First-principles data

monoclinic AlGaP2 [#12], Ge substituting for P (next to 2 Al, 1 Ga and 1 P), substitution level 1/16
functional: rev-vdW-DF2
remark: doubtful: it includes the strain energy of another functional's geometry
substitutional energy: 1.49 eV

trigonal SSeTe2W2 [#156], As substituting for S, substitution level 1/4
functional: rev-vdW-DF2
substitutional energy: 1.58 eV

orthorhombic As3Ni4Y2Zn [#21], Co substituting for Ni (site 2 of 3), substitution level 1/12
functional: PBEsol
substitutional energy: 0.31 eV

trigonal GeHfRh [#157], Ga substituting for Ge (next to 3 Hf and 6 Rh), substitution level 1/9
functional: r2SCAN
substitutional energy: -0.04 eV